DFT results

trigonal V10Ge6C [No. 162] by DFT (r2SCAN) → mean Bader basin volume (V) 10.5 Å³, mean Bader basin volume (Ge) 17.8 Å³, mean Bader basin volume (C) 11.1 Å³
rhombohedral ordered Bi2Te1.5Se1.5 [No. 160] by GW (G0W0 from r2SCAN) → theoretical band gap 0.68 eV
MgHf3N4 [Pm-3m] by DFT (r2SCAN) → elastic constant (C11) 545 GPa, elastic constant (C12) 117 GPa, elastic constant (C44) 177 GPa
orthorhombic SbAs3 [No. 25] by hybrid DFT (HSE06) → theoretical band gap with spin-orbit coupling 0.00 eV
tetragonal ScNi4Cu8 [No. 139] by DFT (r2SCAN) → formation energy -0.06 eV per atom
K2InVBr6 [P-1] by hybrid DFT (HSE06) → theoretical least direct gap 1.19 eV
orthorhombic Sc3Hf3FeTe2 [No. 38] by DFT (r2SCAN) → site moments (Fe) 1.55 μB
orthorhombic Pt2Cu5B [No. 55] by DFT (r2SCAN) → colour CIELAB (L*) 82, colour CIELAB (a*) 0.00, colour CIELAB (b*) 6, colour CIELAB (C*) 6
GdYPt2Ga4 [Amm2] by DFT (r2SCAN) → mean Bader charge (Gd) 1.57 e, mean Bader charge (Y) 1.72 e, mean Bader charge (Pt) -1.63 e, mean Bader charge (Ga) -0.01 e
tetragonal NiRh4Zn2Ge [No. 123] by DFT (r2SCAN) → volume 13.1 Å³ per atom
tetragonal AgPdPtF6 [No. 102] by DFT (r2SCAN) → Curie temperature 112 K, mean field temperature 142 K, Curie Weiss temperature 142 K, magnon bandwidth 121 meV, spin wave stiffness 431 meV Å², exchange stiffness 1.3 pJ/m
tetragonal K2EuP4O12 [No. 82] by DFT (r2SCAN) → nearest neighbours (P–O) 1.48 Å, nearest neighbours (Eu–O) 2.50 Å, nearest neighbours (K–O) 2.78 Å